a-In–Ga–Zn–O with cation ratio In:Ga:Zn = 1:1:4, Zn atom (bonded to 5 O; to 4 O without the defect; 2.64 Å from the defect) at interstitial H (charge -1; as a hydroxyl; nearest metals Ga at 2.5 Å, Zn at 2.6 Å, Zn at 2.6 Å, Zn at 2.9 Å and Ga at 2.9 Å) by LAK on r2SCAN geometries (remark: such values missed their lab check; a learned potential made the glass; it may ionize in a larger cell; metals trap two of the electrons, and in HSE06 such forms are almost never as stable as charge +1; the sign means little, as η is near 1) => electric quadrupole interaction constant C_Q(⁶⁷Zn) 19.8 MHz
amorphous ternary oxide containing gallium and zinc in a mole ratio of 2 to 1, Zn atom (bonded to 4 O; 3.00 Å from the defect) at an O vacancy with one H 2.2 Å away (charge -1; as H on metal; the missing O was bonded to 2 Ga and 1 Zn; the metals nearest to the vacant site are Ga at 1.2 Å, Zn at 1.9 Å, Ga at 2.4 Å, Ga at 2.7 Å and Zn at 3.1 Å) by DFT (r2SCAN) (remark: such values missed their lab check; a learned potential made the glass; metals trap two of the electrons) => electric quadrupole interaction constant C_Q(⁶⁷Zn) -16.9 MHz, electric-field-gradient (EFG) asymmetry η 0.53
amorphous ternary oxide containing gallium and zinc in a mole ratio of 1 to 2, Zn atom (bonded to 4 O; 3.26 Å from the defect) at an O vacancy holding one H (charge +1; as H on metal; the missing O was bonded to 1 Ga and 2 Zn; nearest metals Ga at 1.8 Å, Zn at 1.9 Å, Zn at 2.4 Å, Zn at 3.3 Å and Zn at 3.4 Å) by LAK on r2SCAN geometries (remark: such values missed their lab check; a learned potential made the glass) => electric quadrupole interaction constant C_Q(⁶⁷Zn) 16.0 MHz
a-In–Ga–Zn–O with cation ratio In:Ga:Zn = 10:1:1, Zn atom (bonded to 5 O; 3.24 Å from the defect) at interstitial H (charge -1; as a hydroxyl; nearest metals Ga at 2.4 Å, In at 2.6 Å, In at 2.7 Å, In at 2.7 Å and In at 3.2 Å) by DFT (r2SCAN) (remark: such values missed their lab check; a learned potential made the glass; metals trap two of the electrons, and in HSE06 such forms are almost never as stable as charge +1; includes a lasting rearrangement of the glass) => electric quadrupole interaction constant C_Q(⁶⁷Zn) 32.8 MHz, electric-field-gradient (EFG) asymmetry η 0.01